Simulation summary

At the r2SCAN+rVV10 level, CdZn2BeTe4 (cadmium zinc beryllium telluride) (space group Pmn2_1, No. 31) shows an E_f of -0.5 eV/atom.